First-principles data

| formula | symmetry | system | theory | vacuum work function [eV] |
|---|---|---|---|---|
| Nd11Ir4Tl9 | Cmmm | (100) surface | r2SCAN | 2.78 |
| (011) ZrAu4 surface | Pnma | - | r2SCAN | 4.50 |